Simulation summary

| formula | space group | theory | remark | formation energy [eV per atom] |
|---|---|---|---|---|
| Cd3ZnS2Te2 | P3m1 | SevenNet-0 (machine-learned potential) | - | -0.55 |
| SnP2 | Pa-3, cubic | PBEsol | - | -0.05 |
| Mg2LaAu2Ga2 | R-3m, rhombohedral | PBEsol | - | -0.60 |
| Ru4Cu3Al3 | Cm | optB88-vdW | doubtful: it includes the strain energy of another functional's geometry | -0.13 |
| MoTa2Nb4 | C2/m, monoclinic | PET-OMat-S (machine-learned potential) | - | -0.04 |
| La2Ir4GaSn3 | P-4m2, tetragonal | r2SCAN+SOC | - | -0.68 |
| CdZnSSe | P6_3mc, hexagonal | vdW-DF-C09 | - | -0.67 |
| Rh5CuAl6 | Cmmm, orthorhombic | SevenNet-l3i5 (machine-learned potential) | - | -0.98 |
| MgSnF6 | Fm-3m, cubic | RPA@r2SCAN | - | -3.10 |
| Ca3AsClBr2 | P4/mmm, tetragonal | LDA | doubtful: it includes the strain energy of another functional's geometry | -2.06 |
| SrCaIr2O6 | C2/m | SevenNet-0 (machine-learned potential) | - | -1.68 |
| Zr3Ni2Cu | Cmmm | SevenNet-l3i5 (machine-learned potential) | - | -0.27 |